Simulation summary

When v_B–Si_B in h-BN (#194) (at the measured lattice, charge -1, spin 1/2, about C1 symmetry, nucleus: B with 3 N at 1.40 to 1.47 Å, 1.4 Å from the atom with the most spin) is calculated with HSE06 (remark: in a test radical the isotropic part was over 25% off the all-electron value), the principal ¹¹B hyperfine coupling constant of smallest magnitude is 0.95 MHz, the boron-11 HFC principal value (second largest in magnitude) is -11.6 MHz, the ¹¹B hyperfine tensor eigenvalue of largest magnitude is -15.5 MHz and the core spin-polarisation contribution to the ¹¹B Fermi contact term is 1.82 MHz.